- reaction of adsorbed MoO2Br2 with adsorbed H to form adsorbed MoO2Br and adsorbed HBr on the Si-terminated (110) facet of Mo5Si3: rev-vdW-DF2 (remark: this method puts whole depositions too far uphill) reaction energy at infinite separation of the adsorbed species 1.24 eV
- an extra W atom in organosilicate glass (SiCOH) with one methyl group to three Si, charge 0, mean over cells: PBEsol on r2SCAN geometries (remark: not checked against measurements; the glass is a bond-switching model; an electronic state is unsure; a saddle is unconfirmed; a lower path may be missing) migration barrier over 10 Å from the lowest-energy site 3.45 eV